Crystal & System & Method & Result \\
\hline
hcp Ru (10-13)[1-210] symmetrical tilt grain boundary containing Mo & dopant on Ru site, 2.25 dopant atoms/nm² & r²SCAN & nearest-neighbor Mo-Ru distance (shortest) 2.70 Å; Mo solute Bader net charge 0.85 e; expansion normal to the boundary relative to the clean boundary 0.02 Å \\
substitutional Mo on Al sites at the Σ3 (112)[1-10] STGB in CsCl-structured RuAl & segregant areal density 1.15 nm^-2 & r²SCAN & nearest-neighbor Mo-Ru distance (shortest) 2.53 Å; nearest-neighbor Mo-Al distance (shortest) 3.01 Å; Mo solute Bader net charge 0.84 e; expansion normal to the boundary relative to the clean boundary 0.03 Å \\